Calculations on the titanium gallium carbide Ti₈GaC₄ (I4/m, No. 87) with r2SCAN yield a magnetic moment per atom of 0.00 μB per atom.